Calculated properties

r2SCAN+rVV10 run on KV3O6(SeO3)2 (space group P63) finished: enthalpy of formation = -2.0 eV atom⁻¹
DFT (PBE) run on CsTlTiO4 (space group I-4) finished: enthalpy of formation = -1.9 eV atom⁻¹
r2SCAN+rVV10 run on Cs2NiAs2 (space group Cmcm, #63) finished: enthalpy of formation = -0.6 eV atom⁻¹
DFT (r2SCAN) run on Co2S3 (space group R3, #146) finished: enthalpy of formation = -0.4 eV atom⁻¹ [experiment: Co2S3 (phase not stated): formation enthalpy -51 kcal/mol (298 K)]
hybrid DFT (HSE06) run on KNaSO4 (space group P-3m1, #164) finished: enthalpy of formation = -1.9 eV atom⁻¹
DFT (r2SCAN) run on MgH2 (space group Pn-3m, #224) finished: enthalpy of formation = -0.1 eV atom⁻¹ [experiment: MgH2 (P42/mnm): formation enthalpy -74.6 kJ/mol, or -0.258 eV/atom]
r2SCAN+D4 run on BiN (space group P4/nmm, #129) finished: enthalpy of formation = 0.5 eV atom⁻¹
hybrid DFT (HSE06) run on CsBaAlF6 (space group F-43m) finished: enthalpy of formation = -3.7 eV atom⁻¹
hybrid DFT (HSE06) run on Ba2CuAlS4 (space group I-4) finished: enthalpy of formation = -1.6 eV atom⁻¹
DFT (r2SCAN) run on KAuF6 (space group R-3, #148) finished: enthalpy of formation = -1.7 eV atom⁻¹
r2SCAN+U run on Ca5Fe3O12 (space group P-1, #2) finished: enthalpy of formation = -2.3 eV atom⁻¹
DFT (r2SCAN) run on YbMn2Si2 (space group I4/mmm, #139) finished: enthalpy of formation = -0.6 eV atom⁻¹
PBE0 run on NaLuHgF6 (space group P-3, #147) finished: enthalpy of formation = -3.0 eV atom⁻¹
r2SCAN+rVV10 run on CsSrSbSe4 (space group P21, #4) finished: enthalpy of formation = -1.2 eV atom⁻¹
DFT (PBE) run on MnFeGe (space group P-3m1) finished: enthalpy of formation = -0.1 eV atom⁻¹
optB86b-vdW run on YTiGe3 (space group P63/mmc) finished: enthalpy of formation = -0.6 eV atom⁻¹
DFT (r2SCAN) run on BiMn6O8 (space group Fm-3m) finished: enthalpy of formation = -1.6 eV atom⁻¹
DFT (r2SCAN) run on Gd2BeO4 (space group Pnma) finished: enthalpy of formation = -3.5 eV atom⁻¹
r2SCAN+rVV10 run on Sb2SeBr (space group R-3m, #166) finished: enthalpy of formation = -0.3 eV atom⁻¹
hybrid DFT (HSE06) run on Ba3FeO4 (space group P63/m, #176) finished: enthalpy of formation = -2.4 eV atom⁻¹
r2SCAN+U run on BaCrF6 (space group C2/m, #12) finished: enthalpy of formation = -3.3 eV atom⁻¹
DFT (r2SCAN) run on CaC2O5 (space group Fdd2, #43) finished: enthalpy of formation = -1.9 eV atom⁻¹
DFT (r2SCAN) run on Ba2ZrTiO6 (space group Fm-3m, #225) finished: enthalpy of formation = -3.5 eV atom⁻¹
DFT (r2SCAN) run on LiYMo2O8 (space group P-1, #2) finished: enthalpy of formation = -2.6 eV atom⁻¹